Calculated properties

CeHf$_3$N$_4$ in R$\bar{3}$m was studied in r2SCAN, where its energy of formation equals -1.89 eV/atom.